RbY3Hf2O9 in P21 was studied in r²SCAN+rVV10, where its net magnetization equals 0.00 μ_B/atom.